Computed values

Crystal, Symmetry, System, Theory, Remark, Result, measured
Cs-Hg compound CsHg, P-1, "(100) surface, outermost layer Cs, subsurface Cs and Hg", r2SCAN, -, perpendicular relaxation of the outermost cesium atoms away from the slab's central plane 0.07 Å, -
cubic ZnTe, -, chromium on the zinc site, r2SCAN+rVV10 with HSE06 band edges, further charges may be stable, (0/+1) charge transition level above the VBM 0.39 eV; (0/+1) charge transition level below the CBM 1.93 eV; (-1/0) charge transition level above the VBM 1.24 eV; (-1/0) charge transition level below the CBM 1.08 eV, "ZnTe (F-43m): defect level above the valence band 1.4 eV (for Cr, acceptor (-/0), substitutional on cation site)"
(001)-oriented NH4Sn(SO4)F surface, P21/c, "outermost layer HO (out of HO2), subsurface O, NS (out of NHS), H (out of NHS), O, 2 H, F, O (out of HO2), Sn, Sn, HO2, F, O, 2 H, O, NHS, NHS, O, 2 H, O, F, HO2 and Sn, from the bulk band edges", HSE06, -, ionization energy 7.80 eV, -
barium antimonide BaSb2, P21/m, "(100) surface, outermost layer Ba, subsurface Sb", r2SCAN+rVV10, -, WF 2.05 eV, -
β-Cs2I4O11, -, "potassium on the cesium site, 4e site (0.37, 0.25, 0.43), in equilibrium with the decomposition products of the host", r2SCAN with HSE06 band edges, -, ΔH_f (E_F = E_VBM + E_g/2) 0.28 eV, -
(111)-oriented spinel MgSc2Se4 surface, -, "outermost layer a half-occupied layer of Sc, subsurface Mg", r2SCAN, -, computed forbidden gap width at the crystal surface 1.15 eV, -
sillimanite (Al2SiO5), Pnma, "Ti on Al's site, site 4c at 0.15 0.25 0.36", r2SCAN with HSE06 band edges, -, unpaired electron count at charge +1 0.00; unpaired electron count at charge 0 1; unpaired electron count at charge -1 0.00; unpaired electron count at charge -2 1, -
titanium tungsten oxide Ti2WO6, P-31m, -, r2SCAN, -, volume per atom 10.5 Å^3/atom, -